Calculated properties

Within rev-vdW-DF2, MnNiCl2I2 (#8) (+2.4% uniaxial strain along [001], other dimensions held) is found to have a calculated bandgap of 0.00 eV.

HfZr3O8 (#139) was studied in HSE06, where its calculated bandgap equals 5.01 eV.